Q: What does DFT (LDA) give for Al2GaZr in No. 139?
A: The lowest optical phonon at the zone centre (negative if imaginary) is 63.18 cm⁻¹.

Q: What does DFT (PBEsol) give for HgCu2O4 in No. 141?
A: The elastic constant C13 is 37.64 GPa, the elastic constant C33 is 58.91 GPa, the elastic constant C44 is 15.06 GPa, the Poisson's ratio (Hill average) is 0.380, the longitudinal speed of sound in a polycrystal is 3.292 km/s and the transverse speed of sound in a polycrystal is 1.450 km/s.

Task: estimate the hybrid DFT (HSE06) result for W2MnSe4Te2 in P3m1 (remark: not the ground state).
Answer: density of states within about 0.2 eV of the Fermi level 0.119 states/eV per atom, spin polarisation near the Fermi level 25.62 % and largest spin moment on one atom 3.859 μB

Q: What does WC give for Cu4PtNb in No. 216?
A: The density of states within about 0.2 eV of the Fermi level is 0.598 states/eV per atom.

Q: What does hybrid DFT (HSE06) give for inverse perovskite InSc3N (remark: without LO-TO splitting)?
A: The top optical phonon is 478 cm-1.

Task: estimate the hybrid DFT (HSE06) result for Cd2LaS3 in P-3m1.
Answer: calculated band gap 0.0 eV

Q: What does HSE06+D3(BJ) give for Zr3HfS2Se4Te2 in No. 8?
A: The volume is 25 Å³/atom.

Q: What does SevenNet-0+D3(BJ) (machine-learned potential) give for K2TeO4 in No. 121?
A: The elastic constant C44 is 3.05 GPa, the Poisson's ratio (Hill average) is 0.418, the longitudinal speed of sound in a polycrystal is 3.099 km/s, the transverse speed of sound in a polycrystal is 1.161 km/s and the elastic Debye temperature is 132.3 K.

Task: estimate the N12 result for Al4P2AsSb in No. 38 ((001) in-plane biaxial strain of +1.5%).
Answer: volume 23 Å³/atom

Task: estimate the WC result for Ta2CaBa2O8 in No. 166.
Answer: mean electron mass 0.43 m_e

Q: What does DFT (r2SCAN) give for MgZnHg4S5Se in Cm?
A: The energy of formation is -0.6 eV/atom.

Task: estimate the r2SCAN+rVV10 result for InCo2Cr Heusler alloy (lattice fixed to that of TiCo2In).
Answer: net moment 1.1 μB/atom
In the lab, unstrained InCo2Cr (L2_1, Fm-3m) shows a saturation moment per atom of 0.295 μB (5 K).

Q: What does r2SCANh give for Mg3BN3 in No. 123 (under 8 GPa pressure)?
A: The calculated smallest direct gap is 1.459 eV.

Q: What does PET-MAD-S 1.6 (machine-learned potential) give for HfAsP in No. 129?
A: The volume is 17 Å³/atom.

Q: What does hybrid DFT (HSE06) give for Al2Pd in No. 225?
A: The lowest optical phonon at the zone centre (negative if imaginary) is 237.0 cm⁻¹.

Task: estimate the DFT (PBEsol) result for stannite-type SnHgCu2S4 ((001) in-plane biaxial strain of -1.5%).
Answer: volume 21 Å³/atom